PtTiS4 (I41md) | DFT-r2SCAN | energy of formation: -0.7 eV/atom
monoclinic Co2NiSe4 | DFT-r2SCAN | energy of formation: -0.3 eV/atom
ZnNiBaAs2 (I-4m2) | vdW-DF (remark: doubtful: it includes the strain energy of another functional's geometry) | energy of formation: -0.5 eV/atom
Ga2La5 (C2/c) | DFT-PBEsol | energy of formation: -0.3 eV/atom
AuSb2S2 (P21/m) | rVV10 | energy of formation: -0.2 eV/atom
IrK2Br6 (C2/m) | DFT-HSE06 (remark: doubtful: it includes the strain energy of another functional's geometry) | energy of formation: -1.1 eV/atom
W2TaB4 (Immm) | DFT-HSE06 (remark: doubtful: it includes the strain energy of another functional's geometry) | energy of formation: -0.5 eV/atom
ordered Hf0.25Ti0.25Zr1.5Pd (I4mm) | LAK (remark: doubtful: it includes the strain energy of another functional's geometry) | energy of formation: -0.4 eV/atom
La2Mg3Ba (P4/mmm) | DFT-HSE06 (remark: doubtful: it includes the strain energy of another functional's geometry) | energy of formation: -0.1 eV/atom
LaK3Br6 (R-3) | PET-OMat-S (machine-learned potential) | energy of formation: -2.0 eV/atom
TaSe2 (R-3m), free-standing 2D crystal, 1-layer-thick film | r2SCAN+D3(BJ) | energy of formation: -0.8 eV/atom
SrAuSn2 (Cmcm) | PET-MAD-S 1.6 (machine-learned potential) | energy of formation: -0.6 eV/atom
BaMgBiF (P4/nmm) | r2SCAN+D3(BJ)-ATM | energy of formation: -2.1 eV/atom
Ni2PtRh5 (Cm) | DFT-r2SCAN | energy of formation: 0.0 eV/atom
ZnMg5 (P4/mmm) | DFT-PBEsol | energy of formation: 0.0 eV/atom
Zn2Cd4S3Te3 (Cm) | DFT-HSE06 | energy of formation: -0.6 eV/atom
ordered ZnS0.25Se0.75 (Cm) | BEEF-vdW (remark: doubtful: it includes the strain energy of another functional's geometry) | energy of formation: -0.7 eV/atom
In2Hf6N (Fm-3m) | PET-OMat-S (machine-learned potential) | energy of formation: -0.5 eV/atom
CaSrNH (Imma) | PET-OMAD-S (machine-learned potential) | energy of formation: -0.8 eV/atom
GaSrSiH (P3m1) | DFT (LDA) (remark: doubtful: it includes the strain energy of another functional's geometry) | energy of formation: -0.5 eV/atom
In6PtSr2 (P-3m1) | DFT-HSE06 (remark: doubtful: it includes the strain energy of another functional's geometry) | energy of formation: -0.5 eV/atom
Zr2HfS2Te4 (Cm) | MACE-MPA-0 (machine-learned potential) (remark: doubtful: it includes the strain energy of another functional's geometry) | energy of formation: -1.1 eV/atom
Sr8Te3SeH8 (C2/m) | BEEF-vdW (remark: doubtful: it includes the strain energy of another functional's geometry) | energy of formation: -1.1 eV/atom
ordered Al0.8In0.2As0.4Sb0.6 (Cm) | DFT (LDA) (remark: doubtful: it includes the strain energy of another functional's geometry) | energy of formation: -0.2 eV/atom